Computed values

Sr2CuPdO4 [P4/mmm]; r²SCAN+U; quadrupole coupling size (Cu) 34.4 MHz; highest NQR line (Cu) 17.2 MHz; field gradient Vzz (O) 14.5 ×10²¹ V/m²; field gradient's asymmetry (O) 0.30; quadrupole coupling size (O) 8.95 MHz; highest NQR line (O) 2.64 MHz
Sr2CuAuAl4 [Amm2]; r2SCAN; reflectance (450 nm) 50 %; reflectance (550 nm) 50 %; reflectance (633 nm) 49 %; reflectance (650 nm) 48 %
Cs3Hg2SnBr9 [P-3m1]; r²SCAN+rVV10; states at Fermi level with spin-orbit coupling 0.07 per eV per atom
AsSe6IF6 [P2/c]; r²SCAN+rVV10 shifted to the HSE06 gap; refractive index at long wavelengths 2.36; electronic permittivity 5.55; refractive index at 589 nm 2.71; birefringence at long wavelengths 0.335; birefringence at 589 nm 0.738; onset of direct absorption at 1 per μm 2.37 eV